First-principles data

r²SCAN+rVV10 shifted to the HSE06 gap gives Na2CeSb2S6 (space group C2/m) a refractive index n for 589 nm light polarised almost normal to the a–b plane of 2.65, an index of refraction for b-polarized light (589 nm) of 3.15 and a refractive index at 589 nm in a direction 4° from the a axis of 3.57.
r²SCAN predicts that monoclinic Ca1 O6 Rh1 Sr2 (space group P2₁/c, no. 14) has a mean atoms-in-molecules (AIM) basin volume for Sr of 16.5 Å^3, a mean atoms-in-molecules (AIM) basin volume for Ca of 10.9 Å^3, a mean atoms-in-molecules (AIM) basin volume for Rh of 9.5 Å^3 and a mean atoms-in-molecules (AIM) basin volume for O of 13.9 Å^3.
r²SCAN gives YTi2Pt9 (space group P4/mmm) a volume of 15.8 A^3/atom.
r²SCAN predicts that tetragonal In1 Mg2 Sn3 (space group P4/mmm, no. 123) has an unscreened free-carrier plasma energy ħω_p of 7.96 eV, a minimum Drude plasma frequency over polarization directions of 6.19 eV, an energy of the lowest plasmon mode of 12.51 eV, a −ε1/ε2 at 633 nm of 1.5, an αs (opaque sample) of 16 % and a luminous transmittance of a 10 nm thick film of 14 %.